Computed values

reaction of Rh(hfac)(CO)₂ with AlH(CH₃)₂ in the gas phase to give RhH(CO)₂ and Al(hfac)(CH₃)₂, hfac: hexafluoroacetylacetonate by ωB97X-D3(BJ) -> r(Rh–O) of the reacting bond in the first reactant 2.05 Å, Rh–O Mayer bond order in the first reactant (reacting bond) 0.74, Hirshfeld partial charge on the Rh atom of the first reactant 0.25 e, length of the reacting Al–H bond in the second reactant 1.59 Å, Mayer bond order of the reacting Al-H bond in the second reactant 0.94, Hirshfeld charge on Al in the second reactant 0.55 e